Calculated properties

When a hydroxyl's O at interstitial H (charge +1) in amorphous multicomponent oxide with In, Ga and Zn cations in a mole ratio of 2:2:1 is calculated with LAK with a full core hole on r²SCAN geometries (remark: such values missed their lab check; a learned potential made the glass; some sites include a lasting rearrangement of the glass), the ⟨ΔE_centroid⟩ (O K-edge XAS, same atom with defect minus without, mean over 33 sites) is 0.95 eV, the O K-edge absorption centroid shift relative to the same atom without the defect, minimum over 33 sites is 0.65 eV, the change in centroid energy of an atom's O K-edge absorption on introducing the defect, highest of 33 sites is 1.39 eV, the 1σ spread in the O K-edge centroid shift across 33 sites is 0.19 eV and the per-atom defect-induced shift of the O K-edge centroid, averaged over the 3 O sites coordinated by 2 Ga is 1.12 eV.